Simulation summary

| Crystal | Symmetry | Case | Functional | Electron work function [eV] |
|---|---|---|---|---|
| HfZrMoZn | F4̄3m | (110) slab, 7.0 Å film | optB88-vdW | 4.50 |
| Zr₂TiNbN₄ | P4mm | (110) slab, 6.7 Å film | vdW-DF3-opt2 | 2.99 |
| ScPd₄As₂ | P4₂/mnm | (001) slab, 10.0 Å film | PBEsol | 4.67 |
| Mg₄Au₃Cu | R3̄m | (112̄0) slab, 4.6 Å film | PBEsol | 3.77 |
| Nb₃Al₈ | C2/m | (100) slab, 13.8 Å film | PBEsol | 4.02 |
| InSbTe₄ | C2/m | (010) slab, 8.6 Å film | PBEsol | 4.90 |
| TiTa₂Nb₂ | C2/m | (100) slab, 6.7 Å film | HISS | 3.83 |
| Au₃In₃Sn | R3̄ | (101̄1) slab, 13.1 Å film | MVS | 4.30 |
| Ti2Ni3Cu | P-3m1 | (11-20) surface, 4.1 Å film | r2SCAN+rVV10 | 4.33 |
| Ta₃V₂Mo₃ | Immm | (010) slab, 9.0 Å film | r2SCAN | 4.75 |
| Y₂CuAl₃ | P6₃/mmc | (101̄0) slab, 9.5 Å film | r2SCAN+D3(BJ)-ATM | 3.16 |
| VMo₁₁ | Immm | (001) slab, 19.8 Å film | r2SCAN | 4.56 |
| V₄SbSe₈ | F4̄3m | (001) slab, 10.2 Å film | PBEsol | 4.74 |
| Y₂Mo₂Ge₂C | - | (100)-oriented film, about 9 Å thick (on the ordered crystal's own axes), with Cr for the outermost Mo | PBEsol | 3.62 |
| PtPdSi₄ | R3̄m | (112̄0) slab, 4.1 Å film | PBEsol | 4.64 |
| Ti₃Nb₃Ge₂Si | P6̄2m | (101̄0) slab, 5.9 Å film | HSE12s | 3.94 |